[HSE06 on r2SCAN geometries] amorphous phase of In-Ga-Zn-O with 5:1:6 cation stoichiometry, H atom (neighbours Zn at 1.71 Å (which has 3 O), Zn at 1.85 Å (3 O), Zn at 1.96 Å (4 O); nearest O at 2.57 and 2.59 Å; H at 1.96 Å) at an O vacancy holding two H (charge +1; as two H on metals; the missing O was bonded to 4 Zn; nearest metals Zn at 1.8 Å, Zn at 1.9 Å, Zn at 1.9 Å, Zn at 2.1 Å and Ga at 3.5 Å) (remark: a learned potential made the glass; the structure isn't a minimum in HSE06; this form is never the stable one in HSE06): isotropic ¹H hyperfine coupling = 427 MHz, principal ¹H hyperfine value (smallest in size) = 425 MHz, principal ¹H hyperfine value (middle in size) = 428 MHz, principal ¹H hyperfine value (largest in size) = 428 MHz
[LAK on r2SCAN geometries] amorphous ternary oxide containing gallium and zinc in a mole ratio of 5 to 1, H that isn't a hydroxyl's at interstitial H (charge 0; with a neutral H atom or a hole on O) (remark: a learned potential made the glass; such forms are almost never the stable ones): isotropic ¹H hyperfine coupling (mean over 5 sites) = 1141 MHz, isotropic ¹H hyperfine coupling (lowest of 5 sites) = 1071 MHz, isotropic ¹H hyperfine coupling (highest of 5 sites) = 1181 MHz, scatter (1σ) of the isotropic ¹H hyperfine coupling (over 5 sites) = 45 MHz
[LAK on r2SCAN geometries] amorphous ternary oxide containing indium and gallium in a mole ratio of 1 to 2, H atom (neighbours Ga at 1.58 Å (which has 3 O); nearest O at 2.69 and 2.75 Å) at an O vacancy holding one H (charge 0; as H on metal; the missing O was bonded to 2 Ga; nearest metals Ga at 1.6 Å, Ga at 1.9 Å, Ga at 2.6 Å, In at 3.2 Å and Ga at 3.5 Å) (remark: not checked against measurements; a learned potential made the glass; it may ionize in a larger cell; this form is never the stable one in HSE06): isotropic ¹H hyperfine coupling = 164 MHz, principal ¹H hyperfine value (smallest in size) = 161 MHz, principal ¹H hyperfine value (middle in size) = 162 MHz, principal ¹H hyperfine value (largest in size) = 170 MHz
[HSE06 on r2SCAN geometries] amorphous InGaZnO4 of low density (4.75 g/cm³), H atom (no metal; nearest O at 2.91 and 3.33 Å; H at 0.747 Å) at an O vacancy holding two H (charge +1; as H2; the missing O was bonded to 1 Ga and 2 Zn; nearest metals Ga at 1.8 Å, Zn at 2.6 Å, Zn at 2.8 Å, In at 3.1 Å and Ga at 3.7 Å) (remark: not checked against measurements; a learned potential made the glass; the structure isn't a minimum in HSE06; this form is never the stable one in HSE06): isotropic ¹H hyperfine coupling = 2.6 MHz, principal ¹H hyperfine value (smallest in size) = 1.0 MHz, principal ¹H hyperfine value (middle in size) = 1.5 MHz, principal ¹H hyperfine value (largest in size) = 5.3 MHz
[r²SCAN] amorphous ternary oxide containing indium and gallium in a mole ratio of 1 to 1, H atom (neighbours In at 1.77 Å (which has 4 O), In at 1.91 Å (5 O); nearest O at 2.34 and 2.67 Å) at an O vacancy holding one H (charge 0; as H on metal; the missing O was bonded to 3 In and 1 Ga; nearest metals In at 1.6 Å, Ga at 2.2 Å, In at 2.3 Å, In at 3.3 Å and Ga at 3.6 Å) (remark: not checked against measurements; a learned potential made the glass; this form is never the stable one in HSE06): isotropic ¹H hyperfine coupling = 14.6 MHz, principal ¹H hyperfine value (smallest in size) = 13.1 MHz, principal ¹H hyperfine value (middle in size) = 13.7 MHz, principal ¹H hyperfine value (largest in size) = 16.9 MHz
[HSE06 on r2SCAN geometries] amorphous phase of In-Ga-Zn-O with 1:1:2 cation stoichiometry, H atom (neighbours Ga at 1.61 Å (which has 3 O), Ga at 1.79 Å (4 O); nearest O at 2.48 and 2.49 Å) at an O vacancy holding one H (charge 0; as H on metal; the missing O was bonded to 2 Ga and 1 Zn; nearest metals In at 1.9 Å, Zn at 2.2 Å, Ga at 2.7 Å, In at 3.0 Å and Ga at 3.1 Å) (remark: not checked against measurements; a learned potential made the glass; it may ionize in a larger cell; this form is never the stable one in HSE06): isotropic ¹H hyperfine coupling = 3.4 MHz, principal ¹H hyperfine value (smallest in size) = 2.3 MHz, principal ¹H hyperfine value (middle in size) = 2.4 MHz, principal ¹H hyperfine value (largest in size) = 5.5 MHz
[LAK on r2SCAN geometries] amorphous phase of In-Ga-Zn-O with 3:2:1 cation stoichiometry, H atom (neighbours Zn at 1.68 Å (which has 4 O); nearest O at 2.27 and 2.62 Å) at interstitial H (charge 0; as H on metal; nearest metals Zn at 1.7 Å, Ga at 2.5 Å, In at 2.8 Å, Ga at 2.9 Å and In at 2.9 Å) (remark: a learned potential made the glass; this form is never the stable one in HSE06): isotropic ¹H hyperfine coupling = 814 MHz, principal ¹H hyperfine value (smallest in size) = 813 MHz, principal ¹H hyperfine value (middle in size) = 815 MHz, principal ¹H hyperfine value (largest in size) = 816 MHz
[LAK on r2SCAN geometries] amorphous phase of In-Ga-Zn-O with 1:4:1 cation stoichiometry, H atom (neighbours Zn at 1.75 Å (which has 5 O), Ga at 2.13 Å (4 O); nearest O at 2.22 and 2.32 Å) with the most spin in its sphere at interstitial H (charge 0; as H on metal; nearest metals Zn at 1.7 Å, Ga at 2.1 Å, Ga at 2.6 Å, Ga at 2.7 Å and Ga at 3.1 Å) (remark: a learned potential made the glass; this form is never the stable one in HSE06): isotropic ¹H hyperfine coupling = 1002 MHz, principal ¹H hyperfine value (smallest in size) = 1000 MHz, principal ¹H hyperfine value (middle in size) = 1001 MHz, principal ¹H hyperfine value (largest in size) = 1006 MHz